Computed values

| formula | space group | case | functional | remark | result |
|---|---|---|---|---|---|
| Ti₂CN | R3̄m | (101̄0)-oriented surface, 5.2 Å film | PET-OMat-S (machine-learned potential) | - | surface energy 3.32 J/m² |
| TiSiO4 | Cmmm | (100) surface, 9.4 Å film | GGA-PBE | - | electron affinity 6.80 eV |
| ordered Ge₁.₅Si₁.₅N₄ | P31c | neutral native Ge interstitial, 28-atom cell, from the pure elements | SCAN | doubtful: it includes the strain energy of another functional's geometry | formation energy 4.79 eV |
| NbW intermetallic | P2₁/m | (001)-oriented surface, 10.6 Å film | PET-MAD-S 1.6 (machine-learned potential) | - | surface energy 2.87 J/m² |
| ZnAlGaSe₄ (zinc aluminum gallium selenide) | I4̄ | Cd incorporated on the Ga sublattice, 1 in 5 | GGA-PBEsol | - | substitution energy 1.31 eV |
| GaAl₂Sb₃ (gallium aluminum antimonide) | P3m1 | (112̄0)-oriented surface, 8.8 Å film | DFT-LDA | - | calculated band gap 0.77 eV |
| SrCd2As2 | P-3m1 | Na substituting for Sr, under +1.2% of biaxial strain in the (0001) plane (on the ordered crystal's own axes), 1 in 6 | GGA-PBE | doubtful: it includes the strain energy of another functional's geometry | substitution energy 2.11 eV |
| ordered Hg₀.₅Zn₀.₅S₀.₅Se₀.₅ | R3m | - | GGA-PBE | doubtful | calculated smallest direct gap 0.227 eV |
| Sc₂AlN₃ (scandium aluminum nitride) | C2/m | - | GGA-PBEsol | - | shear modulus (Hill average) 157.5 GPa; Young's modulus (Hill average) 382.2 GPa |
| ordered Si₀.₅Sn₀.₅ | Pmma | (001)-oriented surface, 6.0 Å film, hydrogen-capped | GGA-PBE | - | calculated band gap 1.10 eV |
| MoFeAl intermetallic | I4mm | - | MACE-MPA-0 (machine-learned potential) | - | elastic constant C44 101.8 GPa; Poisson's ratio (Hill average) 0.335; longitudinal speed of sound in a polycrystal 6.493 km/s; transverse speed of sound in a polycrystal 3.233 km/s; elastic Debye temperature 457.0 K |
| WTiSi₄ (tungsten titanium silicide) | P1̄ | - | rVV10 | - | density of states within about 0.4 eV of the Fermi level 0.337 states/eV per atom |
| ordered Cs₀.₅K₀.₅Cl | C2/m | - | DFT-LDA | - | highest zone-centre vibration of the computed cell 171.5 cm⁻¹; energy of mixing from KCl and CsCl in the Pm-3m structure 41.13 meV/atom |
| InAlPAs | Cc | - | GGA-PBEsol | - | volume 24.0 Å³ per atom |
| Zn2SnGeO6 | Ima2 | - | r²SCAN | - | hole mass (harmonic mean over directions) 2.181 m_e |
| ordered Cd₀.₅Hg₀.₂₅Zn₀.₂₅Se | P1 | - | HSE | - | calculated widest gap near the Fermi level 1.034 eV; calculated gap between filled and empty levels 1.034 eV |